Simulation summary

According to hybrid DFT (HSE06), the monoclinic V₁₀Mo (0 0 1) surface in No. 12 (11.2 Å thick) has a workfunction of 3.9 eV.
According to hybrid DFT (HSE06), a (110) film of PdCuZnAl (about 11 Å thick, with Sn for the outermost Al) has a workfunction of 4.5 eV.
At the DFT-PBEsol level, the (100) surface of VCr7 in I4/mmm (4.0 Å film) shows a workfunction of 4.7 eV.
At the r2SCAN+SOC level, the tetragonal TaRhAl₂ (1 1 0) surface in No. 123 (8.3 Å thick) shows a workfunction of 4.4 eV.
According to hybrid DFT (HSE06), the tetragonal Sc₄TiN₄ (1 0 0) surface in No. 87 (3.5 Å thick) has a workfunction of 2.3 eV.
According to DFT-PBEsol, the tetragonal MgYAu₂ (1 1 0) surface in No. 123 (4.8 Å thick) has a workfunction of 3.6 eV.
According to r2SCAN+SOC, the orthorhombic ZrPdSb (0 0 1) surface in No. 62 (15.8 Å thick) has a workfunction of 3.7 eV.
At the r2SCAN+rVV10 level, the monoclinic Pt₂NiCuAl₆ (0 1 0) surface in No. 8 (8.3 Å thick) shows a workfunction of 4.8 eV.
At the AM05 level, the (110) surface of Sc3RuAg2 in P4/mmm (9.2 Å film) shows a workfunction of 3.1 eV.
At the rMS-RPBEl level, a (0001) film of Ti2VMo2 (about 14 Å thick (on the ordered crystal's own axes), with Hf for the outermost Ti) shows a workfunction of 2.9 eV.
At the r2SCAN+rVV10 level, the tetragonal CoAgAl (1 1 0) surface in No. 107 (8.2 Å thick) shows a workfunction of 4.8 eV.
According to DFT-PBEsol, the monoclinic VSi₂O₆ (0 0 1) surface in No. 15 (7.5 Å thick) has a workfunction of 7.2 eV.